DFT results

crystal & space group & system & method & result \\
\hline
Cu1 Ga4 Ir1 & #97 & - & MS-PBEl & density of states within about 0.2 eV of the Fermi level 0.420 states/eV per atom \\
Pb2 Ru1 & #140 & at p = 6 GPa & OFR2 & density of states within about 0.2 eV of the Fermi level 0.798 states/eV per atom \\
B1 Pt1 & #139 & - & DFT (PBEsol) & density of states within about 0.2 eV of the Fermi level 0.093 states/eV per atom; Drude plasma energy (mean over directions) 3.495 eV; Drude plasma energy (in the basal plane) 3.880 eV; Drude plasma energy (along c) 2.557 eV; resistivity times mean free path, ρλ (mean over directions) 36.18 10⁻¹⁶ Ω m²; resistivity times mean free path, ρλ (in the basal plane) 30.89 10⁻¹⁶ Ω m² \\
Ga2 Hf1 & #63 & - & DFT (r2SCAN) & density of states within about 0.2 eV of the Fermi level 0.462 states/eV per atom \\
B2 CoGa & - & - & DFT-LDA & density of states within about 0.2 eV of the Fermi level 0.676 states/eV per atom; mean Fermi velocity 2.623 10⁵ m/s \\
Al1 Mo1 Nb1 W1 & #99 & - & DFT (PBEsol) & density of states within about 0.2 eV of the Fermi level 0.930 states/eV per atom; shear modulus (Hill average) 63.47 GPa; Young's modulus (Hill average) 172.9 GPa; elastic constant C11 257.4 GPa; elastic constant C12 185.3 GPa; elastic constant C13 185.4 GPa \\
Al1 Au1 La1 Pt1 & #160 & - & BEEF-vdW & density of states within about 0.2 eV of the Fermi level 0.625 states/eV per atom; mean Fermi velocity 5.346 10⁵ m/s \\
Ir1 Mg1 Ru1 Ti1 & #216 & -1% (111) biaxial strain & DFT-LDA & density of states within about 0.2 eV of the Fermi level 0.703 states/eV per atom; mean Fermi velocity 4.419 10⁵ m/s \\
C1 Cu1 Nb2 S2 & #156 & - & HSE12s & density of states within about 0.2 eV of the Fermi level 0.180 states/eV per atom \\
N1 Si1 Zr2 & #166 & at the lattice parameters of Zr$_2$AlN & DFT (r2SCAN) & density of states within about 0.2 eV of the Fermi level 0.437 states/eV per atom; mean Fermi velocity 5.971 10⁵ m/s \\
As1 Ge1 P1 Zn1 & #160 & - & DFT-LDA & density of states within about 0.2 eV of the Fermi level 0.080 states/eV per atom \\
Fe2 W1 Zr1 & #123 & - & hybrid DFT (HSE06) & density of states within about 0.2 eV of the Fermi level 0.572 states/eV per atom; spin polarisation near the Fermi level -13.86 %; largest spin moment on one atom 2.917 μB \\
Co2 Mn1 Zn4 & #166 & - & DFT-LDA & density of states within about 0.2 eV of the Fermi level 0.487 states/eV per atom; spin polarisation near the Fermi level 16.21 %; largest spin moment on one atom 2.934 μB \\
SrAg2Zn2 & I4/mmm & - & MS-PBEl & density of states within about 0.2 eV of the Fermi level 0.445 states/eV per atom \\
Mo1 Ru3 & #194 & - & DFT-LDA & density of states within about 0.2 eV of the Fermi level 0.958 states/eV per atom \\
Fe1 Si1 & #221 & - & hybrid DFT (HSE06) & density of states within about 0.2 eV of the Fermi level 0.046 states/eV per atom \\